With r²SCAN, we obtain for Na6CeO5 [Cmcm] a modulus of rigidity of 28 GPa and a Young's modulus E of 73 GPa. With r²SCAN, we obtain for tetragonal Li2 Mn1 S4 Si1(112) surface [No. 82] a specific surface energy of 0.66 J/m2. Calculations on cubic CaAuBi(110) surface with r²SCAN yield a specific surface energy of 0.70 J/m2. With r²SCAN, we obtain for tetragonal Ba2 S3 [No. 109] a compression modulus of 37 GPa. With r²SCAN+rVV10, we obtain for tetragonal Cu2 Sn1 Th2 [No. 127] a formation enthalpy of -0.38 eV per atom. With HSE06, we obtain for monoclinic Ca1 Ge4 O9 [No. 5] a calculated band-gap energy of 5.17 eV. Calculations on ZnGa2S4 [P-42m] with G0W0 with spin-orbit coupling yield a calculated band-gap energy of 3.63 eV. With AFQMC on cohesion (with the RPA's size correction), we obtain for monoclinic As1 O2 Tl1 [No. 9] an atomisation energy per atom calculated with AFQMC of 3.86 eV per atom and a relative correlation contribution to the cohesive energy of 56 %. Calculations on hexagonal Ga2 Mn6 Sn4 Tm1 [No. 191] with r²SCAN yield a modulus of rigidity of 55 GPa and a Young's modulus E of 130 GPa. With r²SCAN, we obtain for MnAu2 [I4/mmm] a compression modulus of 130 GPa. With r²SCAN+rVV10, we obtain for wurtzite CdS(10-10) surface [No. 186] a specific surface energy of 0.54 J/m2. With r²SCAN, we obtain for rhombohedral O2 Rb1 Y1 [No. 166] a ρ of 5.02 g/cm³, an energy relative to competing phases of -115 meV atom⁻¹ and a cohesive energy Ec of 5.59 eV per atom.